Simulation summary

H interstitial defect in a low-density amorphous InGaZnO4 network (4.75 g cm⁻³), simulation cell of 168 atoms, sample ID 3, Fermi level at the conduction band bottom, energies vs. ½H2 by HSE06 hybrid DFT (remark: a learned potential made the glass; the activation energy is too high, to judge by measurements) -> E_f + Em (lowest formation energy, long-range migration barrier), q = +1 0.64 eV